DFT results

Zr$_5$TiNbBi [Amm2, no. 38]; GGA-PBEsol (remark: doubtful: the cell and its end members may not have kept one structure); mixing energy relative to Ti$_6$NbBi and Zr$_6$NbBi in the Amm2 structure: 2.133 meV per atom